Computed values

With r2SCAN, we obtain for hexagonal La<sub>5</sub>Sb<sub>3</sub> [P6<sub>3</sub>/mcm, hexagonal] an electronic density of states near the Fermi level (within about 0.4 eV) of 0.939 states/eV per atom.
With PBEsol, we obtain for monoclinic Lu<sub>4</sub>S<sub>5</sub>O(100) [C2, monoclinic] (14.7 Å film) an E<sub>vac</sub> − E<sub>VBM</sub> of 5.60 eV.
With PBE+D3(BJ), we obtain for neutral antisite Te on the Hf sublattice in trigonal HfTe<sub>2</sub> [P-3m1, trigonal] (27-atom cell, Hf-rich) a formation enthalpy of 4.49 eV.
Calculations on monoclinic Cd<sub>2</sub>Zn<sub>3</sub>S<sub>5</sub> [Cm, monoclinic] with PBE yield a lattice constant a of 6.882 Å, a lattice parameter b of 3.973 Å and a unit-cell edge length c of 16.58 Å.
Calculations on tetragonal InGa<sub>2</sub>Bi<sub>3</sub>(100) [I-4m2, tetragonal] (7.0 Å film) with PBE (remark: doubtful) yield an electronic density of states near the Fermi level (within about 0.2 eV) of 0.161 states/eV per atom.
Calculations on rock-salt ZrN(001) (15.9 Å film) with WC (remark: doubtful: it includes the strain energy of another functional's geometry) yield a specific surface energy of 1.69 J/m².
Calculations on a neutral Bi vacancy in a sheet of BiSbSe<sub>3</sub> (20-atom cell, from the pure elements) with PBE yield a formation enthalpy of 2.89 eV.
With r2SCAN, we obtain for a Nb substitutional on Ti (site 7 of 7) in monoclinic HfTi<sub>7</sub>Si<sub>8</sub> [Pm, monoclinic] (1 in 14) a lattice constant a of 5.029 Å, a lattice parameter b of 3.654 Å, a unit-cell edge length c of 13.12 Å, a mean distance between the dopant and its 7 nearest neighbours of 2.648 Å and a relative change in mean atomic volume of 0.217 %.